{"compound": "ScAg2In", "space_group": "Fm-3m", "system": "r2SCAN structure", "method": "r2SCAN + Boltzmann transport with a constant mean free path", "remark": "this method missed its lab check; the mean Hall coefficient's sign depends on the scattering that is assumed; the bands' parts of the mean Hall coefficient nearly cancel, so unequal scattering could change even its sign", "ordinary low-field Hall coefficient R_H at 295 K (negative for electrons) [×10⁻¹⁰ m³/C]": 0.986}
{"compound": "tungsten hemiboride", "space_group": "I4/mcm", "system": "r2SCAN-relaxed structure", "method": "PBEsol + Boltzmann transport with a constant relaxation time", "remark": "the same calculation in r2SCAN missed its lab check on Hall coefficients for a constant mean free path; the lattice has imaginary phonons at 295 K in one or more functionals", "295 K ordinary Hall coeff. (low field, B along a, − for electrons, + for holes) [×10⁻¹⁰ m³/C]": -2.54, "low-field ordinary R_H (295 K, H ∥ c) [×10⁻¹⁰ m³/C]": -1.73, "orientation-averaged normal Hall coefficient at 295 K (low field, negative for n-type conduction) [×10⁻¹⁰ m³/C]": -2.27}
{"compound": "L10 PtHg", "system": "r2SCAN-relaxed structure", "method": "LAK + Boltzmann transport with a constant relaxation time", "remark": "the same calculation in r2SCAN missed its lab check on Hall coefficients for a constant mean free path; the mean Hall coefficient's sign depends on the scattering that is assumed", "295 K ordinary Hall coeff. (low field, B along a, − for electrons, + for holes) [×10⁻¹⁰ m³/C]": -0.494, "low-field ordinary R_H (295 K, H ∥ c) [×10⁻¹⁰ m³/C]": 1.13, "orientation-averaged normal Hall coefficient at 295 K (low field, negative for n-type conduction) [×10⁻¹⁰ m³/C]": 0.047}
{"compound": "BaPtP", "space_group": "P213", "system": "r2SCAN-relaxed structure", "method": "LAK + Boltzmann transport with a constant mean free path", "remark": "the same calculation in r2SCAN missed its lab check; the mean Hall coefficient's sign depends on the scattering that is assumed", "ordinary low-field Hall coefficient R_H at 295 K (negative for electrons) [×10⁻¹⁰ m³/C]": 21.6}